GaGe11Mn12Sc2 [P-6m2, hexagonal] / r²SCAN / nearest-neighbour bond length d(Mn–Ge): 2.50 Å / nearest-neighbour bond length d(Mn–Ga): 2.54 Å / minimum Ge–Ge interatomic distance: 2.61 Å / nearest-neighbour bond length d(Sc–Ge): 2.75 Å
Na3Se6TaTl2 [C2/m, monoclinic] / r²SCAN+rVV10 / nearest-neighbour bond length d(Ta–Se): 2.59 Å / nearest-neighbour bond length d(Na–Se): 2.90 Å / nearest-neighbour bond length d(Tl–Se): 2.93 Å
NbS4Se2W2 [R3m, rhombohedral] / r²SCAN+rVV10 / nearest-neighbour bond length d(W–S): 2.43 Å / nearest-neighbour bond length d(Nb–Se): 2.56 Å
AuIn5Sr2 [Cmcm, orthorhombic] / r²SCAN / nearest-neighbour bond length d(Au–In): 2.70 Å / minimum In–In interatomic distance: 2.91 Å / nearest-neighbour bond length d(Sr–In): 3.40 Å
Ag4Ca3 [R-3, rhombohedral] / r²SCAN / minimum Ag–Ag interatomic distance: 2.95 Å / nearest-neighbour bond length d(Ca–Ag): 2.97 Å
Br6CuInRb [P1, triclinic] / r²SCAN+rVV10 / nearest-neighbour bond length d(Cu–Br): 2.43 Å / nearest-neighbour bond length d(In–Br): 2.57 Å / nearest-neighbour bond length d(Rb–Br): 3.34 Å
C3O2Zr8 [C2/m, monoclinic] / r²SCAN / nearest-neighbour bond length d(Zr–C): 2.27 Å / nearest-neighbour bond length d(Zr–O): 2.27 Å
Hf5N5Ti [C2/m, monoclinic] / r²SCAN / nearest-neighbour bond length d(Hf–N): 2.17 Å / nearest-neighbour bond length d(Ti–N): 2.19 Å
AgIn2Ir2Mg5 [P4/mbm, tetragonal] / r²SCAN / nearest-neighbour bond length d(Mg–Ir): 2.65 Å / nearest-neighbour bond length d(Ir–In): 2.79 Å / nearest-neighbour bond length d(Mg–Ag): 2.96 Å
STi2 [Pnma, orthorhombic] / r²SCAN / nearest-neighbour bond length d(Ti–S): 2.40 Å
CrFeMg30O32 [Pmmm, orthorhombic] / r²SCAN+U / nearest-neighbour bond length d(Mg–O): 2.00 Å / nearest-neighbour bond length d(Cr–O): 2.07 Å / nearest-neighbour bond length d(Fe–O): 2.08 Å
Ag7BiSe6 [R3, rhombohedral] / r²SCAN / nearest-neighbour bond length d(Ag–Se): 2.64 Å / nearest-neighbour bond length d(Bi–Se): 2.88 Å
Ba2Cu3AmO6 [P4/mmm] / r²SCAN+U / nearest-neighbour bond length d(Cu–O): 1.81 Å / nearest-neighbour bond length d(Am–O): 2.45 Å / nearest-neighbour bond length d(Ba–O): 2.79 Å
GaGd2O7Sb [Imma, orthorhombic] / r²SCAN / nearest-neighbour bond length d(Sb–O): 1.97 Å / nearest-neighbour bond length d(Ga–O): 1.99 Å / nearest-neighbour bond length d(Gd–O): 2.21 Å
AmCrO4Sr [I4mm, tetragonal] / r²SCAN+U / nearest-neighbour bond length d(Cr–O): 1.92 Å / nearest-neighbour bond length d(Am–O): 2.29 Å / nearest-neighbour bond length d(Sr–O): 2.40 Å
AuInLaSr [F-43m, cubic] / r²SCAN / nearest-neighbour bond length d(La–Au): 3.38 Å / nearest-neighbour bond length d(La–In): 3.38 Å / nearest-neighbour bond length d(Sr–Au): 3.38 Å